r²SCAN+SOC run on SrCa3Pt2Pd [R-3m, no. 166], R-3m chemical order, 50% hetero-pairs finished: mean density of states in a window of roughly ±0.4 eV centred on E_F = 0.305 states/eV per atom
PET-OMat-S (machine-learned potential) run on Li8Ag [I4/mmm, no. 139] finished: ΔE_f = -0.07 eV per atom